RPBE on r2SCAN geometries gives the coherent twin boundary on (111) in Ir (space group Fm-3m) (under 3% compressive strain along the plane's normal, counting the work against that constant stress) (remark: not checked against measurements) a fault energy per unit area of 164 mJ/m². r2SCAN on HSE06 geometries gives a V<sub>Hf</sub> center in monoclinic ordered Hf<sub>0.5</sub>Zr<sub>0.5</sub>O<sub>2</sub> (space group Pc) (polar orthorhombic phase, Hf and Zr in alternate (001) planes, charge -3, spin 1/2, about C1 symmetry, nucleus: Zr with 7 O at 2.00 to 2.31 Å, 2.14 Å from the atom with the most spin) (remark: this charge is never the stable one) an e²qQ/h (⁹¹Zr) of 22.3 MHz and an atomic spin population (Voronoi partitioning) of -0.011 electrons. ωB97M-V//ωB97X-D3(BJ) gives the gas-phase dissociation GeH2Br⁻ → GeH2⁻ + Br (remark: not checked against measurements) a reaction energy for dissociation at 0 K of 3.75 eV. r2SCAN + Landauer transport predicts that W at the Σ13 (510)[001] symmetric tilt grain boundary in bcc Mo (substituting for Mo, 3.95 solute atoms per nm²) (remark: this method missed its lab check on pure metals' clean boundaries; the solute hardly binds there; the solute's site lies off the boundary plane; may not be converged) has a Δγ<sub>GB</sub> (specific resistance change from the clean GB) of 0.024 fΩ m², a resistance–area product (RA) of 0.612 fΩ m², a mean electron reflection probability of 43.1 % and a ballistic Landauer conductance per unit area of 0.7034 ×10¹⁵ S/m². transition-state theory on rev-vdW-DF2//r2SCAN+rVV10 predicts that the reaction O-H* + Ru(acac)3 → O-Ru(acac)2* + Hacac (Ru(acac)3 = tris(acetylacetonato)ruthenium) at a full inhibitor layer of bis(dimethylamino)dimethylsilane (bound by SiMe2(NMe2)2 + H* → SiC4H12N* + C2H7N; 0.7 per nm²) on model SiOCH: methylated a-SiO<sub>2</sub>, 2.8 Si-CH<sub>3</sub> nm⁻², 1.4 OH nm⁻² (at a gas pressure of 10 Pa, in a 1.45 nm² simulation cell) (remark: not checked against measurements; crowded by its periodic images; one patch of a glass that a learned potential made; the slab may have a lower form; with estimated vibrations) has a log10(r<sub>net</sub> / s⁻¹) per site at 150 °C, competing reactions neglected of -24.6, a log10(r<sub>net</sub> / s⁻¹) per site at 250 °C, competing reactions neglected of -20.8 and a log10(r<sub>net</sub> / s⁻¹) per site at 350 °C, competing reactions neglected of -18.3. hybrid DFT (HSE06) predicts that F on O's site next to a vacancy of Ga in beta-Ga2O3 (space group C2/m) (in its lowest form at each charge) (remark: the supercell may bias an open shell's anisotropy; not checked against measurements) has a ΔE<sub>form</sub> at ε<sub>vol</sub> = -1.5% (hydrostatic), q = -1, E<sub>F</sub> at VBM of -62 meV, a ΔE<sub>form</sub> at ε<sub>vol</sub> = +1.5% (hydrostatic), q = -1, E<sub>F</sub> at VBM of 44 meV, a strain-induced shift in formation energy under -2% in-plane biaxial strain on (001), q = -1, E<sub>F</sub> = E<sub>VBM</sub> of -330 meV, a strain-induced shift in formation energy under +2% in-plane biaxial strain on (001), q = -1, E<sub>F</sub> = E<sub>VBM</sub> of 199 meV, a strain-induced shift in formation energy for charge state q = -1 with E<sub>F</sub> at the valence band maximum, uniaxial stress along [100], ε = -1% of 1 meV and a strain-induced shift in formation energy for charge state q = -1 with E<sub>F</sub> at the valence band maximum, uniaxial stress along [100], ε = +1% of -3 meV. r2SCAN+rVV10//PBE0-D3(BJ) predicts that the gas-phase reaction Al(CH3CH(CH2)CH3)2(N(CH3)2) → Al(CH3CH(CH2)CH3)(N(CH3)2) + CH3CH(CH2)CH3 (remark: not checked against measurements) has a 298 K enthalpy of reaction of 301.2 kJ mol⁻¹. optB88-vdW//rev-vdW-DF2 gives orthorhombic Rh<sub>2</sub>Si(102) (space group Pnma) (outer planes as cut: Si/Si/Si/Rh at depths of 0.0/0.1/0.2/0.4 Å, axes: 5.5 × 3.9 × 7.4 Å) (remark: not checked against measurements) an E<sub>surf</sub> (at mid-range chemical potentials) of 2.16 J/m². RPBE//r2SCAN+rVV10 predicts that the reaction O(surface) + 2 HCl(g) → 2 Cl(surface) + H2O(g) on originally adsorbate-free bixbyite In<sub>2</sub>O<sub>3</sub>(111) following oxygen-to-chlorine exchange (0.6 O removed per nm², 2 Cl added per O removed) (1.78 nm² supercell) (remark: not checked against measurements) has a mean energy change of the reaction on going from zero to this coverage of -2.22 eV. DFT-PBEsol gives wz-AlN with a cation-site Lu concentration of 8.33% ((0001) film, in-plane biaxial strain +1%, a single quasi-random Al<sub>44</sub>Lu<sub>4</sub>N<sub>48</sub> configuration) (remark: not checked against measurements) a c-axis longitudinal acoustic velocity with piezoelectric stiffening of 8.92 km/s. ωB97M-V/SMD//B3LYP-D4 with 12 explicit outer waters gives aqueous [Ru(NH3)5(OH)]⁺ (octahedral, singlet) a total intrinsic atomic orbital (IAO) charge on the outer waters of -0.16 e. r2SCAN+rVV10 predicts that isolated Al adatom on an unsupported InSe monolayer (remark: a shallow level, mostly set by the cell's size; depends on the cell's size; the same atoms are lower as another defect; such values missed their lab check) has a (+1/0) defect level above the top of the valence band of 1.71 eV, a (+1/0) defect level below the bottom of the conduction band of 0.36 eV and a charge-state transition energy E(+1/0) on the absolute vacuum scale of -4.56 eV. DFT-PBEsol gives substitutional F on the N site in the TiN(001)/m-HfO<sub>2</sub>(010)/TiN(001) metal–insulator–metal stack (at interface 1, in the electrode monolayer next to the oxide, with 5 Ti–defect bonds, 9.4×10¹³ cm⁻²) (remark: one site in one model; only its sign was checked against measurements) a shift in electron barrier height (positive if the EWF increases) of -0.11 eV. ωB97M-V//ωB97X-D3(BJ) predicts that the gas-phase fragmentation of precursor ion [Zr(OH)]⁻ to product ion [OH]⁻ by neutral loss of Zr (remark: not checked against measurements; an atom's spin-orbit lowering may be too small) has a reaction energy for dissociation at 0 K of 3.92 eV. ωB97X-D3(BJ) predicts that the gas-phase ligand exchange Ir(acac)(CO)2 + Al(CH3)3 → Ir(CH3)(CO)2 + Al(acac)(CH3)2 (acac: acetylacetonate) has an interatomic distance R(Ir-C) of the newly created bond in the first product of 2.06 angstrom, an Ir–C Mayer bond order in the first product (new bond) of 0.90, a partial atomic charge (Hirshfeld) on Ir in product 1 of 0.12 e, an Al-O bond length in the second product (bond formed by the reaction) of 1.85 angstrom, a Mayer bond order of the second product's new aluminum–oxygen bond of 1.34 and a q(Al) (Hirshfeld, second product) of 0.50 e. hybrid DFT (HSE06) predicts that O_i defect in amorphous In-Ga oxide, cation ratio In:Ga = 2:1 (mean over 8 sites with 3 In + 1 Ga around the defect's anion, Fermi level at the conduction band minimum, against ½O2) (remark: a learned potential made the glass; not checked against measurements, and a related check on crystals missed) has a charged-state formation energy (q = -2) of -0.55 eV.